Calculated properties

formula  case  theory  smallest interatomic distance between non-bonded adsorbate H and surface C atoms [angstrom]
Sn(NMe2)4 adsorbed on a free sheet of graphene  undissociated, 0.77 molecules/nm²  r²SCAN+rVV10  2.66